amorphous hydrogenated silicon carbonitride (a-SiCN:H) containing 21 at.% hydrogen (Si46N32C26H28 model), reaction Si-N + H2 → Si-H + H-N of one molecule with one Si-N bond, at one 1.74 Å bond picked as typical, with the attacked Si bonded to 2 N and 2 C, and the leaving N to 3 Si at angles of 90° and 129° to the bond, in the product; r²SCAN+rVV10 (remark: the glass is a bond-switching model; other bonds change too; the attacked bond doesn't fully break); Si–N distance (attacked atom to leaving atom) 1.90 angstrom; r(Si_attacked–H_mol) for the molecule's attacking atom 1.63 angstrom; distance between the attacking H of the molecule and the transferred H 1.86 angstrom; separation between the departing nitrogen and the hydrogen being transferred 1.03 angstrom
rearranged form of fluorinated wurtzite ZnO(10-10), with F, recoil ejection of O from the surface, kick along the outward normal to the O atom, which has 4 O-Zn bonds to the surface and lies 1.75 Å below the highest atom, 1.34 nm² cell at 0 K, one trajectory after a recoil of 7.915 eV; r²SCAN molecular dynamics; backward pull on the O atom 73.95 fs into the trajectory 0.23 eV/Å; backward pull on the O atom 94.95 fs into the trajectory 0.15 eV/Å
substitutional C on an Si site at the coincidence interface between tetragonal MoSi2(110) and Ru(0001), one solute atom per 1.24 nm², matched at 7:19 surface cells, rotated by 4.2°, Ru strained by 1.6% and 1.3%; r2SCAN (remark: not checked against measurements; an idealized interface, with no sites tried inside the Ru; the conductor would break within itself first); surface segregation energy of a substitutional solute from bulk MoSi2 onto the MoSi2 fracture surface (< 0 when bound) -1.58 eV
normal Si-Si bond near the interface between SiO2 and Si0.5Ge0.5(001) strained to the Si lattice constant, 1.6 Å into the Si0.5Ge0.5 from interface 1, total charge 0, reaction: Si-Si + HCl → Si-Cl + H-Si; r²SCAN+rVV10 (remark: one path at one site in one model; not checked against measurements); energy difference between final and initial states, E_f − Ei 0.50 eV
encounter complex for gas-phase conversion of W(CH3)F5 and Al(CH3)3 into W(CH3)2F4 and Al(CH3)2F by ligand exchange, singlet; PW6B95-D3(BJ)//ωB97X-D3(BJ) (remark: not checked against measurements); relative enthalpy at 298 K (vs. separated reactants) -30.6 kJ/mol
NaCl (space group Fm-3m), in tension along [110], other stresses relaxed; RPBE; true tensile stress at 18.8% strain 3.29 GPa; true tensile stress at 19.4% strain 3.32 GPa; true tensile stress at 20% strain 3.37 GPa; true tensile stress at 20.6% strain 3.39 GPa
TaN (space group Fm-3m), free-standing 0.38 nm thick (111) film, 3 atomic layers, both faces Ta-terminated, 300 K, current along [1-21]; RPBE on rescaled r²SCAN geometries (remark: not checked against measurements); ballistic Landauer conductance per unit width at μ − EF = -0.2 eV 4.94 G₀/nm; ballistic Landauer conductance per unit width at μ − EF = -0.1 eV 5.17 G₀/nm; ballistic Landauer conductance per unit width at μ − EF = +0.1 eV 5.65 G₀/nm; ballistic Landauer conductance per unit width at μ − EF = +0.2 eV 5.91 G₀/nm
lone Cu atom adsorbed on Ag(111) with both in-plane lattice constants expanded by 3%; transition-state theory on PBEsol with r²SCAN+rVV10's prefactor (remark: not checked against measurements; only a scale, as the barrier is under 3 kT); k_hop per path along the easiest direction (T = 100 °C) 1.4e+11 s⁻¹; k_hop per path along the easiest direction (T = 250 °C) 3e+11 s⁻¹; k_hop per path along the easiest direction (T = 400 °C) 4.7e+11 s⁻¹
amorphous SiO2 surface with 4.1 OH groups per square nanometer, reaction O-H* + O-Ti(OEt)3* → (O)2Ti(OEt)2* + EtOH (later ligand exchange; following O-H* + Ti(OEt)4 → O-Ti(OEt)3* + EtOH; the grafted Ti is bonded to one O of the surface), 1.45 nm² cell; r²SCAN+rVV10 (remark: may be largely strain; one patch of a glass that a learned potential made); top of the slab's occupied states referenced to vacuum after the step once any gaseous product has left -7.28 eV; vacuum-aligned lowest empty level of the slab after reaction and purge of any gaseous product -2.91 eV; reaction-induced change in the cell's outward surface dipole, with any gaseous byproduct removed, relative to the surface before the step -0.05 e Å
a shorted capacitor of wurtzite Al0.67Sc0.33N (0001) between W(110) electrodes, 8 cation planes thick, ordered alloy with zigzag chains of the rarer cation, bcc W strained to fit the film, abrupt single-domain model, with 1/3 N removed for each outermost cation at its top interface, polarized toward the top interface; TASK on r²SCAN+rVV10 geometries (remark: not checked against measurements); out-of-plane electric field in the film (negative when opposite to the polarization) 0.8 MV/cm
clean α-Al2O3(0001) surface, N atom (in C8H24N4Ta; bonded to 2 C and Ta, and to Al of the surface; one of 2 alike) of reacted Ta(NMe2)5 (split into C8H24N4Ta (on Al and O) and C2H6N (on Al)), coverage 0.73 per nm²; PBEsol ΔSCF on r²SCAN+rVV10 geometries (remark: not checked against measurements; other products may be lower); N 1s core-level shift referenced to N with 2 C neighbours and one Ta neighbour in Ta(NMe2)5 vapour, averaged over 5 such atoms 1.41 eV
missing arsenic atom near the interface of In0.5Ga0.5As coherently grown on InP(001), 9.6 Å into the In0.5Ga0.5As from interface 2, at a site bonded to 2 Ga + 2 In; HSE06 (remark: one site in one model; this method missed its lab check); effective electron correlation energy, U_eff, of the defect in charge state +2 -0.58 eV; effective electron correlation energy, U_eff, of the defect in charge state +1 1.34 eV
In-Ga-Zn oxide (amorphous, 2:1:3 metal atomic ratio), Zn atom (bonded to 4 O; 3.82 Å from the defect) at an O vacancy (charge 0; the missing O was bonded to 2 In, 1 Ga and 1 Zn; nearest metals In at 1.7 Å, Zn at 1.9 Å, Ga at 2.1 Å, In at 2.7 Å and Zn at 3.7 Å); r2SCAN (remark: such values missed their lab check; a learned potential made the glass); zinc-67 quadrupolar coupling C_Q -21.8 MHz; asymmetry parameter η of the electric field gradient tensor 0.62
bare tetragonal SrTiO3(001), TiO2-ended, ordered monolayer of the thiol C6H6S (R-SH → RS* + H*, R = phenyl, H* on a surface anion), 3.3 molecules per nm², 1 per cell; rev-vdW-DF2 (remark: this kind of calculation missed its lab check; such tilts were far too large); inclination of the molecular tails to the surface normal 73 degrees
diamond cubic Si, S–Sb complex (SSi–SbSi), charge 0, spin 1/2, about C3v symmetry, nucleus: Si with 4 Si at 2.36 Å, 4.46 Å from the atom with the most spin, mean of 3 alike; HSE06 (remark: the cell is far too small for this state); spin density integrated over the atom's Voronoi cell 0.002 electrons; spin-up minus spin-down s occupation in the atom's PAW sphere 0.001 electrons
clean AlN(10-10), ordered monolayer of the carboxylic acid C19H38O2 (R-COOH → RCOO* + H*, R = octadecyl, H* on a surface anion), 2.59 molecules per nm², 2 per cell; rev-vdW-DF2 (remark: not checked against measurements); energy change per molecule on reaction of the gas with the uncoated surface (negative if energy is released) -5.86 eV; energy change per unit area on reaction of the gas with the uncoated surface (negative if energy is released) -15.2 eV/nm²
non-crystalline In-Ga oxide of metal composition In:Ga = 1:2, O atom (bonded to 1 In and 3 Ga; 3.38 Å from the defect) at an O vacancy (charge 0; the missing O was bonded to 3 In and 1 Ga; nearest metals In at 1.7 Å, Ga at 2.1 Å, In at 2.3 Å, In at 2.4 Å and Ga at 3.0 Å); LAK on r²SCAN geometries (remark: such values missed their lab check; a learned potential made the glass); ¹⁷O NMR quadrupolar coupling parameter C_Q 1.81 MHz
MoO2I2 adsorbed on Mo(321) with a precoverage of 12.6 NH nm⁻², 1.11 nm² cell; r²SCAN+rVV10//rev-vdW-DF2 (remark: the same calculation in rev-vdW-DF2 missed its lab check on clean surfaces; it may split as it lands; the clean surface was searched harder than the layer); change in adsorption energy relative to the clean surface (positive = weaker binding) 3.17 eV
Cl on O's site in amorphous Ga-Zn oxide (Ga:Zn = 5:1), at an O site originally bonded to Ga at 1.79 Å, Ga at 1.88 Å, Ga at 1.91 Å; DD-PBE0 (remark: a learned potential made the glass; not checked against measurements; one site in one model; the ion has left its site, so it's more like an interstitial near a neutral vacancy); transition level ε(−/+) measured down from the CBM 1.22 eV
α-GaN, W interstitial (W_i), charge +2, spin 1, about Cs symmetry, nucleus: Ga with 4 N at 1.92 to 1.97 Å, 3.29 Å from the atom with the most spin, mean of 2 alike; HSE06 (remark: the isotropic part lacks core polarization); Fermi contact term for ⁶⁹Ga 16.0 MHz; ⁶⁹Ga anisotropic hyperfine parameter b (A∥ = a + 2b) 1.02 MHz
zinc blende Al0.75Sc0.25N with Zn on 2.08% of the cation sites and Hf on 2.08% of the cation sites, stress-free, one quasi-random Al34Sc12HfZnN48 cell; r2SCAN (remark: not checked against measurements); ΔE vs. wurtzite (B4) 105.1 meV per formula unit
free-standing (11-20) film of 8 cation layers cut from hexagonal (P-3m1) La2O3, indexed on a 3.9 × 3.9 × 6.1 Å cell, with 2 H2O taken up on each face per 41 Å² cell; r²SCAN on r²SCAN+rVV10 geometries (remark: not checked against measurements; sensitive to the arrangement of H); absolute value of the vacuum-level discontinuity across the film 0.01 eV
HCO on Ir(111) with 2.5 Me-amd nm⁻² preadsorbed, 1.61 nm² cell, Me-amd: N,N'-dimethylacetamidinate; optB88-vdW//rev-vdW-DF2 (remark: the same calculation in rev-vdW-DF2 missed its lab check on clean surfaces; the clean surface's cell may differ in width); change in adsorption energy relative to the clean surface (positive = weaker binding) -0.03 eV
a shorted capacitor of polar (Pca21) ZrO2 (001) between W(110) electrodes, 8 cation planes thick, bcc W strained to fit the film, abrupt single-domain model, polarization counted from cubic fluorite, with 1/2 O removed and 1/2 F added for each outermost cation at its top interface, polarized toward the top interface, planes counted from the interface that the polarization points away from; r²SCAN+rVV10 (remark: not checked against measurements); local density of states at the Fermi energy in cation plane 1 0.095 per eV per cation; local density of states at the Fermi energy in cation plane 2 0.0056 per eV per cation; local density of states at the Fermi energy in cation plane 3 0.00027 per eV per cation; local density of states at the Fermi energy in cation plane 4 2.2e-05 per eV per cation; local density of states at the Fermi energy in cation plane 5 6.4e-05 per eV per cation; local density of states at the Fermi energy in cation plane 6 0.00056 per eV per cation